Simulation summary

1. trigonal Li2AcRhH8 [P-3m1]: hybrid DFT (HSE06) computed lowest direct bandgap 3.33 eV, computed E_gap with SO coupling 2.90 eV, computed lowest direct energy gap with spin–orbit effects 3.26 eV
2. tetragonal FrMnP [P4/nmm]: hybrid DFT (HSE06) computed lowest direct bandgap 1.24 eV, computed E_gap with SO coupling 1.24 eV
3. trigonal Rb3LiZn2F8 [P-3m1]: hybrid DFT (HSE06) computed lowest direct bandgap 7.24 eV, computed E_gap with SO coupling 7.23 eV
4. tetragonal PmNpO4 [P4/mbm]: hybrid DFT (HSE06) (remark: 4f levels left out) computed lowest direct bandgap 2.99 eV
5. orthorhombic Cs2LiGaP2 [Ibam]: hybrid DFT (HSE06) computed lowest direct bandgap 2.08 eV, computed E_gap with SO coupling 2.04 eV
6. monoclinic Na2ZnPtO4 [P2/m]: DFT (r2SCAN) computed lowest direct bandgap 1.81 eV, computed E_gap with SO coupling 1.44 eV
7. orthorhombic BaCo2O4 [Pmmn]: hybrid DFT (HSE06) computed lowest direct bandgap 3.94 eV, computed E_gap with SO coupling 3.71 eV
8. trigonal PuICl [P3m1]: hybrid DFT (HSE06) computed lowest direct bandgap 0.64 eV
9. tetragonal LiAlPo2 [I-42d]: r2SCAN+rVV10 computed lowest direct bandgap 1.82 eV, computed E_gap with SO coupling 1.09 eV
10. orthorhombic LiLaHf2N4 [Cmcm]: hybrid DFT (HSE06) computed lowest direct bandgap 1.23 eV, computed E_gap with SO coupling 0.87 eV, computed lowest direct energy gap with spin–orbit effects 1.23 eV
11. orthorhombic NH4PH2S2 [Cmme]: hybrid DFT (HSE06) computed lowest direct bandgap 4.19 eV, computed E_gap with SO coupling 4.13 eV
12. rhombohedral Mg2CdBr6·12H2O [R-3]: hybrid DFT (HSE06) computed lowest direct bandgap 4.91 eV, computed E_gap with SO coupling 4.80 eV
13. LiZnAsO4 [R3]: hybrid DFT (HSE06) computed lowest direct bandgap 5.19 eV, computed E_gap with SO coupling 5.18 eV
14. monoclinic CdOsBr6 [C2/m]: r2SCAN+rVV10 computed lowest direct bandgap 0.73 eV, computed E_gap with SO coupling 0.54 eV
15. trigonal AgGaCr2O8 [P-3]: DFT (r2SCAN) computed lowest direct bandgap 1.95 eV
16. cubic Ba2CaCrO6 [Fm-3m]: hybrid DFT (HSE06) computed lowest direct bandgap 1.70 eV, computed E_gap with SO coupling 1.65 eV